Cr$_{3}$PdN (space group Pm$\bar{3}$m, #221), substitutional O impurity at the N site, x_O = 25%
functional: HSE06 hybrid DFT
remark: not the ground state; doubtful
mean density of states in a window of roughly ±0.4 eV centred on E$_{F}$: 0.660 states/eV per atom

GeBiTe$_{3}$ (space group P2$_{1}$/m, #11)
functional: r2SCAN meta-GGA
mean density of states in a window of roughly ±0.4 eV centred on E$_{F}$: 0.480 states/eV per atom

La3TiAlS7 (space group P63), Sn substituting for Al, 1 in 4
functional: HSE06 hybrid DFT
mean density of states in a window of roughly ±0.4 eV centred on E$_{F}$: 0.036 states/eV per atom
spin polarisation near the Fermi level: 99.08 %
total spin moment m$_{s}$ of the cell: 9 μ_B
highest spin moment of any atom: 1.582 μ_B

Fe$_{2}$AgS$_{3}$ (space group Cmce, #64), substitutional Zn impurity at the Ag site, sublattice concentration 1/4
functional: r2SCAN+rVV10
mean density of states in a window of roughly ±0.4 eV centred on E$_{F}$: 0.682 states/eV per atom

Nb$_{4}$N$_{5}$ (space group I4/m, #87), substitutional P impurity at the N site (4-fold site), x_P = 5%
functional: v2-sregTM
mean density of states in a window of roughly ±0.4 eV centred on E$_{F}$: 0.284 states/eV per atom

LaPt$_{6}$Ga$_{4}$ (space group P$\bar{6}$m2, #187), neutral vacancy on the Pt sublattice (11-fold site), supercell size: 33 atoms
functional: HISS
mean density of states in a window of roughly ±0.4 eV centred on E$_{F}$: 0.316 states/eV per atom

V$_{6}$PtGa (space group Pm$\bar{3}$, #200)
functional: r2SCAN+SOC
mean density of states in a window of roughly ±0.4 eV centred on E$_{F}$: 1.105 states/eV per atom

Sr$_{3}$MgAg$_{8}$ (space group Cm, #8), neutral Sr self-interstitial, supercell size: 36 atoms
functional: r2SCAN+D3(BJ)
remark: doubtful: a label or description may not fit the structure that was computed
mean density of states in a window of roughly ±0.4 eV centred on E$_{F}$: 0.467 states/eV per atom

Zr$_{2}$InN MAX phase, substitutional Pb impurity at the In site, sublattice concentration 1/8
functional: HSE06 hybrid DFT
mean density of states in a window of roughly ±0.4 eV centred on E$_{F}$: 0.329 states/eV per atom

CaMg2Pt (space group Pnma), Li substituting for Mg, 1 in 16
functional: r2SCAN+SOC
mean density of states in a window of roughly ±0.4 eV centred on E$_{F}$: 0.459 states/eV per atom

Pd$_{7}$Au$_{6}$Sn$_{3}$ (space group P4/mmm, #123)
functional: MGGAC
mean density of states in a window of roughly ±0.4 eV centred on E$_{F}$: 0.344 states/eV per atom

La$_{2}$NbIr$_{4}$Ge$_{3}$ (space group P$\bar{4}$m2, #115), neutral vacancy on the Ge sublattice (4-fold site), supercell size: 30 atoms
functional: N12
mean density of states in a window of roughly ±0.4 eV centred on E$_{F}$: 0.672 states/eV per atom

Ni2InSn (space group Pmm2), neutral Ni-on-Sn antisite (site 2 of 3), 24-atom cell
functional: HSE06 hybrid DFT
mean density of states in a window of roughly ±0.4 eV centred on E$_{F}$: 0.245 states/eV per atom
spin polarisation near the Fermi level: 7.44 %
total spin moment m$_{s}$ of the cell: 4.333 μ_B
highest spin moment of any atom: 1.493 μ_B

bcc Li
functional: mBEEF
mean density of states in a window of roughly ±0.4 eV centred on E$_{F}$: 0.439 states/eV per atom

Nb2SSe3 (space group P-6m2), neutral Nb vacancy (site 3 of 3), 36-atom cell
functional: vdW-DF-C09
remark: doubtful: the cells may differ in a second way, such as a distortion that only some of them made, so their differences needn't come from the stated change
mean density of states in a window of roughly ±0.4 eV centred on E$_{F}$: 0.740 states/eV per atom

PdAuIn$_{2}$ (space group P4/mmm, #123)
functional: DFT (PBEsol)
remark: doubtful
mean density of states in a window of roughly ±0.4 eV centred on E$_{F}$: 0.269 states/eV per atom

HfAuAg (space group P4/nmm, #129)
functional: DFT (PBEsol)
mean density of states in a window of roughly ±0.4 eV centred on E$_{F}$: 0.400 states/eV per atom

Ca$_{6}$InO$_{8}$ (space group Fm$\bar{3}$m, #225), neutral H interstitial, supercell size: 30 atoms
functional: DFT (PBEsol)
mean density of states in a window of roughly ±0.4 eV centred on E$_{F}$: 0.507 states/eV per atom

W$_{2}$IrRh (space group I4/mmm, #139)
functional: r2SCAN+D3(BJ)+SOC
mean density of states in a window of roughly ±0.4 eV centred on E$_{F}$: 0.454 states/eV per atom

Hf2ZrIrN (space group Cmcm), Pb substituting for Ir, 1 in 6
functional: DFT (PBEsol)
mean density of states in a window of roughly ±0.4 eV centred on E$_{F}$: 0.571 states/eV per atom

V$_{3}$Sn (space group P4/mmm, #123), neutral vacancy on the vanadium sublattice (site 1 of 2), supercell size: 32 atoms
functional: DFT (PBEsol)
mean density of states in a window of roughly ±0.4 eV centred on E$_{F}$: 1.002 states/eV per atom

SrMgPdZn (space group R3m, #160)
functional: DFT-LDA
mean density of states in a window of roughly ±0.4 eV centred on E$_{F}$: 0.491 states/eV per atom

La$_{4}$Ga$_{3}$Sn (space group Pmm2, #25), neutral vacancy on the Ga sublattice (site 1 of 3), supercell size: 32 atoms
functional: r2SCAN meta-GGA
mean density of states in a window of roughly ±0.4 eV centred on E$_{F}$: 0.926 states/eV per atom

Pt3NiCuAl7 (space group Amm2), neutral Al vacancy (site 4 of 5), 24-atom cell
functional: r2SCAN+rVV10
mean density of states in a window of roughly ±0.4 eV centred on E$_{F}$: 0.403 states/eV per atom

Ba4ScPb3O12 (space group Im-3m), In substituting for Pb, 1 in 6
functional: HLE17
mean density of states in a window of roughly ±0.4 eV centred on E$_{F}$: 0.791 states/eV per atom

ordered TaW$_{0.5}$Mo$_{1.5}$N$_{2}$ (space group P4mm, #99), substitutional C impurity at the N site (site 2 of 4), sublattice concentration 1/16
functional: HSE06 hybrid DFT
mean density of states in a window of roughly ±0.4 eV centred on E$_{F}$: 0.221 states/eV per atom

Ti$_{5}$Ge$_{3}$N (space group P6$_{3}$/mcm, #193)
functional: HSE06 hybrid DFT
mean density of states in a window of roughly ±0.4 eV centred on E$_{F}$: 0.408 states/eV per atom

Pd$_{7}$In (space group Fm$\bar{3}$m, #225), substitutional Hg impurity at the In site, sublattice concentration 1/4
functional: DFT (PBEsol)
mean density of states in a window of roughly ±0.4 eV centred on E$_{F}$: 1.207 states/eV per atom

NbPtSe$_{2}$Te$_{2}$, 2D form
functional: r2SCAN meta-GGA
mean density of states in a window of roughly ±0.4 eV centred on E$_{F}$: 0.479 states/eV per atom

Sc$_{8}$GeAs$_{5}$ (space group I$\bar{4}$, #82)
functional: r2SCAN+rVV10
mean density of states in a window of roughly ±0.4 eV centred on E$_{F}$: 0.849 states/eV per atom

Sc$_{2}$MoAl$_{3}$ (space group R$\bar{3}$m, #166), substitutional Nb impurity at the Sc site, sublattice concentration 1/16
functional: HSE06 hybrid DFT
mean density of states in a window of roughly ±0.4 eV centred on E$_{F}$: 0.511 states/eV per atom

A15 V$_{3}$Pd, substitutional Ca impurity at the vanadium site, sublattice concentration 1/24
functional: BEEF-vdW
mean density of states in a window of roughly ±0.4 eV centred on E$_{F}$: 1.291 states/eV per atom